Simulation summary

1. Sc2SeS2 (space group #6): HSE06 (remark: doubtful: it includes the strain energy of another functional's geometry) ΔH_mix relative to Sc2Se3 (P21/m) and Sc2S3 (P21/m) 3.435 meV/atom